Compound, Symmetry, System, Theory, Remark, Result
monoclinic hafnia, "P21/c, monoclinic", "complex of a Zr dopant on a Hf site and a Mg dopant on a Hf site, charge 0, atom: Mg with 7 O at 2.03 to 2.33 Å, part of the defect", PBEsol ΔSCF on r2SCAN geometries, "such values missed their lab check, which had only other elements; the frozen core may make Mg's shifts 10 to 20% too large", core-level Mg 2p binding-energy shift (relative to Mg on Hf's site at charge -2) 0.57 eV
rutile titanium dioxide, -, "complex of a Mg dopant on a Ti site and an Al dopant on a Ti site, charge -3, atom: Mg with 6 O at 2.03 to 2.07 Å, part of the defect", r2SCAN ΔSCF, "such values missed their lab check, which had only other elements; the frozen core may make Mg's shifts 10 to 20% too large", core-level Mg 2p binding-energy shift (relative to Mg on Ti's site at charge -2) -0.02 eV; initial-state part of the Mg 2p shift (relative to Mg on Ti's site at charge -2) -0.03 eV; final-state (screening) part of the Mg 2p shift (relative to Mg on Ti's site at charge -2) 0.01 eV
c-boron nitride, -, "complex of a Mg dopant on a B site and a C dopant on a B site, charge 0, atom: Mg with 4 N at 1.81 to 1.84 Å, part of the defect", PBEsol ΔSCF on r2SCAN geometries, "such values missed their lab check, which had only other elements; the frozen core may make Mg's shifts 10 to 20% too large", core-level Mg 2p binding-energy shift (relative to Mg on B's site at charge -1) 0.77 eV
gallium phosphide (GaP), -, "complex of a vacancy on the P sublattice and a Mg dopant on a Ga site, charge -2, atom: Mg with 3 P at 2.52 to 2.62 Å and 1 Ga at 2.87 Å, part of the defect", HSE06 ΔSCF on r2SCAN geometries, "such values missed their lab check, which had only other elements; one k-point can split like atoms by about 0.3 eV; the frozen core may make Mg's shifts 10 to 20% too large", core-level Mg 2p binding-energy shift (relative to Mg on Ga's site at charge -1) 0.51 eV
4H-silicon carbide, -, "complex of a N dopant on a C site and a Mg dopant on a Si site, 4H polytype, charge -1, on the Si site with 4 C at 1.88 to 1.89 Å and the C site with 4 Si at 1.88 to 1.90 Å, atom: Mg with 3 C at 2.07 to 2.09 Å and 1 N at 2.09 Å, part of the defect", r2SCAN ΔSCF, "such values missed their lab check, which had only other elements; the frozen core may make Mg's shifts 10 to 20% too large", core-level Mg 2p binding-energy shift (relative to Mg on Si's site at charge -2) 0.99 eV; initial-state part of the Mg 2p shift (relative to Mg on Si's site at charge -2) 0.90 eV; final-state (screening) part of the Mg 2p shift (relative to Mg on Si's site at charge -2) 0.09 eV